the reaction IrH(CO)2* → Ir(CO)2* + H* on Ir(111) | rev-vdW-DF2 | length of the breaking Ir-H bond in the transition state: 2.36 angstrom | magnitude of the imaginary vibrational wavenumber at the saddle point, slab kept rigid: 41 cm⁻¹ | net Bader charge of the adsorbate at the transition state: -0.14 e | zero-point vibrational energy correction to the forward reaction barrier: -0.06 eV